{"compound": "orthorhombic RbTl₄Br₅", "space_group": "Immm, no. 71", "method": "r²SCAN+rVV10", "mean Bader basin volume (Rb) [Å³]": 28.6, "mean Bader basin volume (Tl) [Å³]": 33.3, "mean Bader basin volume (Br) [Å³]": 41.0}